Simulation summary

## Sc6In2CN in No. 225
LDA results
incompressibility: 119 GPa

## Zn2Si in Fm-3m, +2% biaxial strain in the (001) plane
PET-MAD-S 1.6 (machine-learned potential) results
softest optical mode frequency at q = 0 (negative if unstable): 119.8 cm^-1